clean Cu(111) surface, MoCl5 adsorbed, at a gas pressure of 10 Pa, in a 0.88 nm² simulation cell
functional: transition-state theory on r2SCAN+rVV10
log10 of the equilibrium fractional coverage by the intact molecule, ignoring reactions (250 °C): 0.0